compound; system; functional; remark; log10 of the lowest-barrier hop's rate per second (charge 0, H moves among the metals, at 100 °C); log10 of the lowest-barrier hop's rate per second (charge 0, H moves among the metals, at 250 °C); log10 of the lowest-barrier hop's rate per second (charge 0, H moves among the metals, at 400 °C)
pair of hydrogen atoms in a single oxygen vacancy in a-InGaZnO4 at a low density of 4.75 g/cm³; site-averaged value; HSE06 (relaxed in HSE06) + transition-state theory with r²SCAN prefactors; "a learned potential made the glass; not checked against measurements"; 4.2; 6.7; 8.1